Simulation summary

| compound | space group | case | functional | remark | result |
|---|---|---|---|---|---|
| PdTi2O6 (palladium titanium oxide) | P42/mnm, tetragonal | - | r2SCAN+U | - | modulus of rigidity 99 GPa; elastic modulus 261 GPa |
| Ca2TiWO6 (calcium titanium tungsten oxide) | P21/c, monoclinic | - | r2SCAN+U | the crystal is unstable | O2 release energy 5.66 eV per molecule |
| MgMo2O4 (magnesium molybdenum oxide) | Fd-3m, cubic | - | r2SCAN+U+rVV10 | - | crystal density 5.54 g cm⁻³; energy relative to competing phases 6 meV/atom |
| Mg7WO8(O2)4 | P1, triclinic | - | DFT-r2SCAN | - | ΔE_f -1.86 eV/atom |
| Mg2CdS3 (magnesium cadmium sulfide) | Cc, monoclinic | - | r2SCAN+rVV10 | - | splitting between the lowest and next conduction bands at the conduction band minimum 1.55 eV; smallest energy separation to the next band among states near the valence band maximum 0.00 eV; smallest principal effective mass of holes 0.80 m_e; hole effective mass in the heaviest direction 2.94 m_e; magnitude of the exchange splitting of the valence band edge 0.00 eV; energy separation to the next band at the valence band maximum 0.02 eV |
| Y10C3Bi4 | I4/mmm, tetragonal | - | DFT-r2SCAN | - | modulus of rigidity 41 GPa; elastic modulus 104 GPa |
| Ca2BN2F | Pnma | (110) surface | DFT-r2SCAN | - | surface energy per unit area 0.88 J/m² |
| Ni2TiSi (nickel titanium silicide) | P63/mmc, hexagonal | - | DFT-r2SCAN | - | crystal density 6.50 g cm⁻³; energy relative to competing phases 42 meV/atom; E_coh per atom 5.35 eV/atom; electronic DOS g(E_F) 0.74 per eV per atom |